Simulation summary

[ωB97M(2) with measured sublimation enthalpies] deposition of solid Rh from gaseous RhF6 and Zn(C2H5)2 by RhF6 + 3 Zn(C2H5)2 → Rh + 3 ZnF2 + 3 C2H4 + 3 C2H6, with all other species gaseous (remark: the same calculation in ωB97M-V missed its lab check): ΔrH(298 K) = -10.76 eV
[ωB97M-V with measured sublimation enthalpies] reaction W(CO)6(g) + chd(g) → W(s) + C6H6(g) + 1/2 CHCCHCHCCH(g) + 3 CO2(g), chd: 1,3-cyclohexadiene (remark: this method missed its lab check): ΔrH(298 K) = -0.58 eV
[ωB97M(2) with measured sublimation enthalpies] reaction Cu(hfac)2(g) + chd(g) → Cu(s) + 2 Hhfac(g) + C6H6(g), Hhfac: hexafluoroacetylacetone (enol), chd: 1,3-cyclohexadiene, hfac: hexafluoroacetylacetonate (remark: the same calculation in ωB97M-V missed its lab check): ΔrH(298 K) = -1.01 eV
[ωB97M(2) with measured sublimation enthalpies] the reaction Ir(CH2CHCHCH2)Cp(g) → Ir(s) + 9/2 C2H2(g) + H2(g) (remark: the same calculation in ωB97M-V missed its lab check): ΔrH(298 K) = 8.91 eV
[ωB97M(2) with measured sublimation enthalpies and rev-vdW-DF2's formation energy of the solid] the reaction Ni(tmeda)Cl2(g) + 8/3 SiH3N(CH3)2(g) → NiSi2(s) + tmeda(g) + 2/3 SiHCl3(g) + 8/3 HN(CH3)2(g) + 7/3 H2(g), tmeda: tetramethylethylenediamine (remark: the same calculation in ωB97M-V missed its lab check): ΔrH(298 K) = -0.65 eV
[ωB97M-V with measured sublimation enthalpies] reaction NiCp2(g) → Ni(s) + 5/3 C6H6(g) (remark: this method missed its lab check): ΔrH(298 K) = -2.12 eV